Simulation summary

Formula	System	Theory	H-Br distance (forming bond) [Å]	H-Br Mayer bond order (forming bond)
saddle point for the gas-phase MoO2Br2 + CH3CH2OH → MoO2(CH3CH2O)Br + HBr protonolysis reaction	singlet path	ωB97X-D3(BJ)	1.58	0.66
the transition state of the gas-phase protolysis SiBr2I2 + HI → SiBrI3 + HBr	singlet path	ωB97X-D3(BJ)	1.55	0.66